First-principles data

According to HISS, a (100) slab of TiMo (space group Pmmn) (6.6 Å film) has a density of states N(E) averaged over approximately EF ± 0.2 eV of 0.901 states/eV per atom.
According to hybrid DFT (HSE06), a Li substitutional on Si in SiO₂ (space group I4̄2d) (6.25% Li) has a calculated max. energy gap near EF of 4.501 eV, a calculated HOMO-LUMO energy gap ΔEHL of 0.311 eV, a net spin magnetic moment per cell of 3 μ_B and a maximum local spin moment of 0.567 μ_B. In experiments on undoped SiO2 (amorphous, fused silica), the band gap is 9.0 eV (298 K).